{"formula": "tetragonal chromium niobate (CrNbO4)", "sg": "I-4m2", "case": "biaxially strained by +3% in the (001) plane", "xc": "PET-OMat-S (machine-learned potential)", "strain energy [meV per atom]": 22.99, "⟨σ_∥⟩ (tension positive) [GPa]": 9.543}
{"formula": "tetragonal ordered PbHf0.5Zr0.5O3", "sg": "P4mm", "case": "biaxially strained by +1% in the (100) plane", "xc": "PET-OMat-S (machine-learned potential)", "strain energy [meV per atom]": 2.046, "⟨σ_∥⟩ (tension positive) [GPa]": 2.151}
{"formula": "rhombohedral ordered In0.4Ga0.6Sb", "sg": "R3m", "case": "biaxially strained by +1% in the (0001) plane", "xc": "DFT-PBE", "strain energy [meV per atom]": 1.529, "⟨σ_∥⟩ (tension positive) [GPa]": 0.813}
{"formula": "orthorhombic FePtNi6", "sg": "Pmm2", "case": "biaxially strained by +2% in the (010) plane", "xc": "MACE-MPA-0 (machine-learned potential)", "strain energy [meV per atom]": 9.786, "⟨σ_∥⟩ (tension positive) [GPa]": 6.628}
{"formula": "beta-dichromium nitride", "sg": "P-31m", "case": "biaxially strained by +1.5% in the (0001) plane", "xc": "PET-OMAD-S (machine-learned potential)", "strain energy [meV per atom]": 3.739, "⟨σ_∥⟩ (tension positive) [GPa]": 4.117}
{"formula": "rhombohedral CdMnAsCl", "sg": "R3m", "case": "biaxially strained by +2% in the (10-10) plane", "xc": "PET-OMat-S (machine-learned potential)", "remark": "not the ground state", "strain energy [meV per atom]": 2.091, "⟨σ_∥⟩ (tension positive) [GPa]": 0.623}
{"formula": "orthorhombic MnFe2CoNi8", "sg": "Pmm2", "case": "biaxially strained by -0.8% in the (010) plane", "xc": "MEAM (force field)", "strain energy [meV per atom]": 1.194, "⟨σ_∥⟩ (tension positive) [GPa]": -2.149}
{"formula": "chalcopyrite copper gallium telluride", "sg": "I-42d", "case": "uniaxial ε_[001] = +1.5%, ε_⊥ = 0", "xc": "DFT-PBE", "strain energy [meV per atom]": 1.286, "applied uniaxial stress (σ > 0 for tension) [GPa]": 1.019}